| Crystal | Symmetry | Case | Method | Result | measured |
|---|---|---|---|---|---|
| Tl6WO12 | R-3 | - | mTASK | threshold energy for strong absorption (10 per micrometer) 2.757 eV; spectral reflectance at 589 nm 20.86 %; RI at 589 nm 2.665; imaginary part of the refractive index at 589 nm 0.193; RI at 193 nm 1.558; imaginary part of the refractive index at 193 nm 1.255 | - |
| Sr3PbSn2O9 | P-3m1, #164 | - | PBEsol | threshold energy for strong absorption (10 per micrometer) 3.571 eV; spectral reflectance at 589 nm 15.27 %; RI at 589 nm 2.247; imaginary part of the refractive index at 589 nm 0.253; RI at 193 nm 2.383; imaginary part of the refractive index at 193 nm 1.150 | - |
| BaLi4Sb2 | R-3m, #166 | sheared by +2.25% between the [0001] and [11-20] axes | PBEsol | threshold energy for strong absorption (10 per micrometer) 1.490 eV; spectral reflectance at 589 nm 38.15 %; RI at 589 nm 3.659; imaginary part of the refractive index at 589 nm 1.399; RI at 193 nm 0.824; imaginary part of the refractive index at 193 nm 1.794 | - |
| SrCaAs4O8 | Cm, #8 | - | SCAN+rVV10 | threshold energy for strong absorption (10 per micrometer) 4.044 eV; spectral reflectance at 589 nm 12.15 %; RI at 589 nm 2.070; imaginary part of the refractive index at 589 nm 0.000; RI at 193 nm 2.131; imaginary part of the refractive index at 193 nm 1.027 | - |
| zinc-blende MgSe | - | (001) plane strained biaxially by +3% | DSH | threshold energy for strong absorption (10 per micrometer) 5.245 eV; spectral reflectance at 589 nm 11.83 %; RI at 589 nm 2.048; imaginary part of the refractive index at 589 nm 0.000; RI at 193 nm 3.234; imaginary part of the refractive index at 193 nm 0.874 | unstrained MgSe (phase not stated): refractive index = 2.48 (at 589 nm) |
| Bi4Ge3O12 | I4/mmm, #139 | uniaxial strain ∥ [110]: +4.5% | r²SCAN+D3(BJ) | threshold energy for strong absorption (10 per micrometer) 4.168 eV; spectral reflectance at 589 nm 18.83 %; RI at 589 nm 2.533; imaginary part of the refractive index at 589 nm 0.001; RI at 193 nm 2.549; imaginary part of the refractive index at 193 nm 1.636 | Bi4Ge3O12 (I-43d): refractive index = 2.15 (undoped) |
| cubic ZnO2 | - | - | HSE06 | threshold energy for strong absorption (10 per micrometer) 4.788 eV; spectral reflectance at 589 nm 8.919 %; RI at 589 nm 1.852; imaginary part of the refractive index at 589 nm 0.000; RI at 193 nm 2.015; imaginary part of the refractive index at 193 nm 0.242 | - |
| Cs2LaYO4 | P2/m, #10 | - | revTPSS | threshold energy for strong absorption (10 per micrometer) 4.607 eV; spectral reflectance at 589 nm 12.94 %; RI at 589 nm 2.124; imaginary part of the refractive index at 589 nm 0.000; RI at 193 nm 2.332; imaginary part of the refractive index at 193 nm 0.964 | - |
| HfPtS3Te | P3m1 | +1.5% uniaxial strain along [0001] | HSE06 | threshold energy for strong absorption (10 per micrometer) 1.757 eV; spectral reflectance at 589 nm 40.64 %; RI at 589 nm 3.786; imaginary part of the refractive index at 589 nm 1.615; RI at 193 nm 2.558; imaginary part of the refractive index at 193 nm 1.897 | - |
| 4H-SnS2 | - | at 4 GPa | r²SCAN+D3(BJ) | threshold energy for strong absorption (10 per micrometer) 2.555 eV; spectral reflectance at 589 nm 28.15 %; RI at 589 nm 3.260; imaginary part of the refractive index at 589 nm 0.044; RI at 193 nm 2.569; imaginary part of the refractive index at 193 nm 2.564 | SnS2 (P-3m1) at ambient pressure: refractive index = 2.85 (in the basal plane) |
| In3Al5PAs7 | Pm, #6 | - | r2SCAN | threshold energy for strong absorption (10 per micrometer) 2.610 eV; spectral reflectance at 589 nm 31.41 %; RI at 589 nm 3.543; imaginary part of the refractive index at 589 nm 0.153; RI at 193 nm 1.393; imaginary part of the refractive index at 193 nm 2.587 | - |
| Li2TlCl5 | I4mm, #107 | - | r²SCAN+D3(BJ) | threshold energy for strong absorption (10 per micrometer) 3.486 eV; spectral reflectance at 589 nm 5.822 %; RI at 589 nm 1.636; imaginary part of the refractive index at 589 nm 0.000; RI at 193 nm 1.430; imaginary part of the refractive index at 193 nm 0.002 | - |
| BaAgAlF6 | P312, #149 | at 6 GPa | mTASK | threshold energy for strong absorption (10 per micrometer) 9.517 eV; spectral reflectance at 589 nm 2.658 %; RI at 589 nm 1.390; imaginary part of the refractive index at 589 nm 0.000; RI at 193 nm 1.453; imaginary part of the refractive index at 193 nm 0.004 | - |
| Mg3BN3 | P4/mmm, #123 | - | TASK | threshold energy for strong absorption (10 per micrometer) 4.505 eV; spectral reflectance at 589 nm 12.24 %; RI at 589 nm 2.072; imaginary part of the refractive index at 589 nm 0.080; RI at 193 nm 2.205; imaginary part of the refractive index at 193 nm 0.388 | - |
| YLuN2 | P-3m1, #164 | at 8 GPa | HSE06 | threshold energy for strong absorption (10 per micrometer) 1.668 eV; spectral reflectance at 589 nm 28.32 %; RI at 589 nm 2.937; RI at 193 nm 2.415; imaginary part of the refractive index at 193 nm 0.846 | - |
| LaAlSe2 | Cm, #8 | at 6 GPa | PBEsol | threshold energy for strong absorption (10 per micrometer) 0.985 eV; spectral reflectance at 589 nm 50.02 %; RI at 589 nm 3.378; imaginary part of the refractive index at 589 nm 2.805; RI at 193 nm 1.854; imaginary part of the refractive index at 193 nm 2.435 | - |